Computed values

crystal; space group; theory; result
Sn3MgSe4S2Cl2; P-3m1; r2SCAN+rVV10; volume per atom 25 Å³/atom
La3TeI7; P3m1; optB86b-vdW; enthalpy of formation -1.5 eV/atom